* missing Ti atom in amorphous TiB2, arithmetic mean over sites: PBEsol on r2SCAN geometries (remark: not checked against measurements; a learned potential made the glass; sites were chosen for an easy hop of the host's atom) barrier for a neighbouring Ti atom to hop in 1.73 eV
* amorphous In-Ga-Zn oxide (In:Ga:Zn = 1:3:2), Ga atom (neighbours O at 1.82, 1.85 and 1.86 Å; nearest metal Ga at 3.04 Å; 1.83 Å from the defect) with the most spin in its sphere at an O vacancy holding one H (charge 0; as H on metal; the missing O was bonded to 1 Ga and 3 Zn; nearest metals Zn at 1.4 Å, Ga at 1.8 Å, Ga at 3.2 Å, Zn at 3.4 Å and Ga at 3.6 Å): LAK on r2SCAN geometries (remark: not checked against measurements; a learned potential made the glass; the isotropic part lacks core polarization; this form is never the stable one in HSE06) isotropic ⁶⁹Ga hyperfine coupling 1587 MHz, principal ⁶⁹Ga hyperfine value (smallest in size) 1516 MHz, principal ⁶⁹Ga hyperfine value (middle in size) 1520 MHz, principal ⁶⁹Ga hyperfine value (largest in size) 1725 MHz
* bare Ru(0001), ordered monolayer of the carboxylic acid C12H24O2 (R-COOH → RCOO* + ½ H2, R = undecyl), 3.97 molecules per nm², 1 per cell: BEEF-vdW on rev-vdW-DF2 geometries (remark: not checked against measurements) reaction energy per molecule (from the uncoated surface and the gas, negative if favourable) -1.63 eV, work function of the uncoated surface 5.23 eV
* the gas-phase oxidative addition CuCp + Si2H6 → Cu(SiH3)2Cp: CCSD(T)//ωB97X-D3(BJ) (remark: the same calculation in ωB97M-V missed its lab check on activation energies; its basis overbinds saddles with such heavy atoms, so the barrier is probably too low) activation enthalpy at 298 K (from separated reactants, singlet path) -104.4 kJ/mol
* H(ads) on the (Ni,Si)-terminated (010) face of NiSi, axes b < a < c, 1.7 H atoms/nm², most stable site: rev-vdW-DF2 height of H above the clean surface's top atoms 1.44 Å, distance from H to the nearest Si 1.51 Å, Bader charge of H -0.59 e
* reaction ScBr* → Sc* + Br* on Al/Sc-terminated Al3Sc(111) precovered with 12.1 N per nm², periodic surface cell of 1.16 square nanometres: optB88-vdW//rev-vdW-DF2 (remark: the same calculation in rev-vdW-DF2 missed its lab check on clean surfaces' barriers; the surface itself rearranges; the layer rearranges into a higher form than its reference, and a lower one may exist; the layer has a lower arrangement that the search missed; the barrier may be too high, as the path starts above the reactants' lowest state; the saddle has no imaginary mode on a rigid slab; may include a further rebuilding of the surface) activation barrier from the adsorbed reactant 1.03 eV
* gas-phase dissociative ionization e⁻ + Fe(CO)4(NCMe) → Fe(CO)4 + MeCN⁺ + 2 e⁻, NCMe: acetonitrile: ωB97M-V//ωB97X-D3(BJ) (remark: not checked against measurements; the double hybrid and the other functionals disagree; a ground state's spin is unsure) thermochemical threshold energy at 0 K 12.71 eV
* the reaction CH2CCHC(CH2)O* → CH2C(O)CHCCH* + H* on Mo(110): harmonic transition-state theory on rev-vdW-DF2 (remark: this method missed its lab check on barriers) log10 of the forward rate constant in s⁻¹ (200 °C) 10.1, log10 of the forward rate constant in s⁻¹ (300 °C) 10.6, log10 of the forward rate constant in s⁻¹ (400 °C) 11.0, log10 of the backward rate constant in s⁻¹ (300 °C, per site at unit coverages) 3.3
* the reaction Ta(CH3NCH2)* → Ta* + CH3NCH2* on Si-terminated TaSi2(10-12): harmonic transition-state theory on optB88-vdW//rev-vdW-DF2 (remark: the same calculation in rev-vdW-DF2 missed its lab check on barriers) log10 of the forward rate constant in s⁻¹ (200 °C) -6.5, log10 of the forward rate constant in s⁻¹ (300 °C) -3.2, log10 of the forward rate constant in s⁻¹ (400 °C) -0.9, log10 of the backward rate constant in s⁻¹ (300 °C, per site at unit coverages) 4.4
* gaseous InMe2(GeH3)⁺, doublet, cation of: (germyl)dimethylindium: ωB97X-D3(BJ) In-C distance (center to ligand) 2.098 Å, In-Ge distance 2.897 Å, C-In-C angle 162 degrees, smallest C-In-Ge angle 98 degrees, largest C-In-Ge angle 100 degrees
* gas-phase dissociation AlMe(OMe)2 → AlMe(OMe) + OCH3: r2SCAN-D4//ωB97X-D3(BJ) (remark: not checked against measurements) bond dissociation energy at 0 K 4.62 eV
* the reaction C2H4* → 2 CH2* on Ni-terminated δ-Ni2Si(100) (axes b < a < c): r2SCAN+rVV10//rev-vdW-DF2 (remark: not checked against measurements) reaction energy (each species adsorbed separately) 0.94 eV
* Ge(100)-(2×1) with coadsorbed OH and H (one pair per dimer, all OH along one edge of the dimer row), band of the Ge-O stretch of OH bonded to Ge (2 modes per cell) at the reacting site before the step O-H* + HfCl4 → O-HfCl3* + HCl, slab model with a cell area of 1.3 nm²: PBEsol (remark: not checked against measurements) infrared intensity (per cell, field normal to the surface) 56 km/mol
* 4H-silicon carbide, substitutional Be on the C site, at a cubic (k) C lattice site, total spin moment 1 μB in the -1 charge state and 0 μB in the -2 charge state: DD-r2SCAN (remark: the same atoms are lower as another defect) mass-weighted displacement ΔQ between the charge states (-1/-2) 0.99 amu^½ Å, largest displacement of an atom between the charge states (-1/-2) 0.08 Å
* cubic nickel monoaluminide (space group Pm-3m), pure shear stress on the (110) plane in the [001] direction: r2SCAN (remark: not checked against measurements; approximate; only a few wavevectors were tested) true stress at the first instability (by a soft phonon) 17.8 GPa, engineering shear strain at the first instability 18.7 %
* aqueous-phase ligand exchange [Ni(H2O)6]²⁺ + C6H4N3⁻ → [Ni(C6H4N3)(H2O)5]⁺ + H2O, ligand, in any protonation state: benzotriazole: r2SCAN-D4/SMD//B3LYP-D4 with no outer waters (remark: the same calculation in ωB97M-V/SMD missed its lab check; the method's mean absolute error on like measurements is 8.8 log units) log10 of the binding constant at 25 °C 8.6
* RhSi (space group Pnma), O trapped at a vacancy of Si, O next to 2 Si and 1 Rh, including the vacancy's formation, O taken from O2 gas, removed Si referred to the pure element: r2SCAN (remark: not checked against measurements) solution energy (without zero-point energy) 1.52 eV, solution energy (with zero-point energy) 1.54 eV
* wz-AlN:Zn,Si with 8.33% Zn and 8.33% Si as percentages of all cation sites, (0001) film, in-plane biaxial strain -3%, a single quasi-random Al40Zn4Si4N48 configuration: r2SCAN (remark: the same calculation in r2SCAN+rVV10 missed its lab check) electromechanical coupling kt² 2.0 %
* clean Cu(111), reaction [C5H3N]H* + RuO4 → [C5H3N]ORuO2(OH)* at a full inhibitor layer of pyridine (bound by pyridine → C5H4N* + ½ H2; 4.7 per nm²), 1.48 nm² periodic slab model: r2SCAN+rVV10 reacting H-O distance at the transition state 2.04 Å, reacting C-O distance at the transition state 1.70 Å, reacting C-H distance at the transition state 1.09 Å
* isolated neutral Ba–Ba atom pair, lowest electronic state found, relative to the separated-atom limit: scalar-relativistic CCSD(T) (remark: not checked against measurements) interaction energy (0.9 Å apart) 537.2 eV, interaction energy (1 Å apart) 362.5 eV, interaction energy (1.1 Å apart) 255.3 eV, interaction energy (1.3 Å apart) 134.8 eV, interaction energy (1.4 Å apart) 99.26 eV, interaction energy (1.5 Å apart) 72.22 eV
* clean Pd(110), recoil ejection of Pd from the surface, topmost Pd, 7-fold coordinated to Pd atoms of the surface, recoiling along the outward normal with an initial 5.061 eV, lateral cell area 0.86 nm², 0 K, single MD trajectory: r2SCAN molecular dynamics rise of the Pd (at 196.98 fs) 3.55 Å, rise of the Pd (at 250.98 fs) 4.03 Å
* substrate-free 1L 2H-MoSe2 with one Ni adatom: r2SCAN+rVV10 (remark: not checked against measurements) binding energy of the free neutral atom to the sheet (positive if bound) 2.85 eV
* gas-phase reaction TiCl3(NEt2) → TiCl2(NEt2) + Cl: ωB97M-V//PBE0-D3(BJ) bond dissociation enthalpy at 298 K 388.1 kJ/mol, Gibbs energy of reaction at 298 K and 1 bar 346 kJ/mol, Gibbs energy of reaction at 500 K and 1 bar 318 kJ/mol, Gibbs energy of reaction at 700 K and 1 bar 290 kJ/mol
* L10 PdZn (space group P4/mmm): PBEsol (remark: not checked against measurements) Fermi surface area summed over both spins 28.2 Å⁻², mean Fermi velocity 11.8 ×10⁵ m/s, density of states at the Fermi level 0.209 states/(eV atom)
* hexagonal molybdenum monocarbide (space group P-6m2), Ru diffusing interstitially: RPBE on r2SCAN geometries (remark: not checked against measurements) migration barrier (within the (001) plane) 0.99 eV, upper bound on the migration barrier (in all three dimensions) 2.87 eV, solution energy at the highest saddle (against bulk Ru) 9.75 eV
* hydroxylated α-quartz SiO2(0001) (9.7 geminal silanols/nm²), ordered monolayer of the aminosilane C15H35NSi (O-H* + R-SiMe2(NMe2) → O-SiMe2R* + HNMe2, R = undecyl), 1.95 × 10¹⁴ molecules/cm², 2 per cell: r2SCAN+rVV10 on rev-vdW-DF2 geometries (remark: not checked against measurements) reaction energy per molecule (from the uncoated surface and the gas, negative if favourable) -1.28 eV
* gas-phase dissociation HCOOMe → CH3OCO + H, parent molecule: methyl formate: r2SCAN-D4//ωB97X-D3(BJ) (remark: not checked against measurements) bond dissociation energy at 0 K 4.04 eV
* SiOₓ glass (x = 1.75, simulated as Si40O70), reaction Si-O + H2O → Si-OH + H-O of one molecule with one Si-O bond, at one 1.64 Å bond picked for a low transition state and for a low product, with the attacked Si bonded to 3 O and 1 Si, and the leaving O to 2 Si at an angle of 139° to the bond: r2SCAN on r2SCAN+rVV10 geometries (remark: not checked against measurements; the glass is a bond-switching model) energy of the molecule beside the bond before it reacts (relative to the free gas and the empty glass) -0.25 eV
* 4H-SiC(0001)/Al2O3 interface structure, C dangling bond (backed by three Si) (charge 0; spin moment 1 μB; 1.1 Å into the 4H-SiC from the interface at the C face (000-1) of 4H-SiC; nearest its centre are C at 0.0 Å, Si at 1.8 Å and Si at 1.8 Å) in a stack: PBEsol on HSE06 geometries (remark: atoms' shifts narrowly missed their lab check; one small model of the interface) initial-state C 1s binding-energy shift caused by the defect (one atom 0.0 Å from the defect's centre) 0.47 eV, initial-state Si 2p binding-energy shift caused by the defect (mean over 2 atoms 1.8 Å from the defect's centre) -0.05 eV, initial-state Si 2p binding-energy shift caused by the defect (one atom 1.9 Å from the defect's centre) -0.01 eV, initial-state C 1s binding-energy shift caused by the defect (one atom 2.9 Å from the defect's centre, the lower in value of 2 sorts there) 0.04 eV, initial-state C 1s binding-energy shift caused by the defect (mean over 2 atoms 2.9 Å from the defect's centre, the higher in value of 2 sorts there) 0.10 eV, initial-state C 1s binding-energy shift caused by the defect (mean over 2 atoms 3.0 Å from the defect's centre) -0.02 eV
* ZnInGaO4 (space group R3m), B on Ga's site, ordered model, neutral, 1e20 defects/cm³, averaged over directions: HSE06 (partly with r2SCAN force constants) + T-matrix and Boltzmann transport (remark: the same calculation in r2SCAN missed its lab check; the real, disordered material conducts heat much less well; probably a little high, from the phonon mesh) reduction of the lattice thermal conductivity at 300 K 17 %, added thermal resistivity at 300 K 8.1 m K/kW
* HfZrO4 (space group Pc), La on Hf's site, polar orthorhombic phase, Hf and Zr in alternate (001) planes, charge +2, spin 3/2, about C1 symmetry, nucleus: O with 1 O at 2.08 Å, 2 Hf at 2.19 to 2.26 Å and 2 Zr at 2.22 to 2.34 Å, 6.34 Å from the atom with the most spin: r2SCAN on HSE06 geometries (remark: a lower, rearranged state exists; the defect's images may have set the spin's place; in a test radical the isotropic part was over 25% off the all-electron value) isotropic ¹⁷O hyperfine coupling a -28.0 MHz, axial ¹⁷O hyperfine coupling b (A∥ = a + 2b) -20.9 MHz
* reaction IrHCl2* + H* → IrCl2* + H2* on the Ir(111) surface: harmonic transition-state theory on RPBE//rev-vdW-DF2 (remark: a bond is so stretched that an adsorbate may be little more than its pieces; only an estimate, as no saddle converged) log10 of the backward rate constant in s⁻¹ (300 °C, per site at unit coverages) 8.4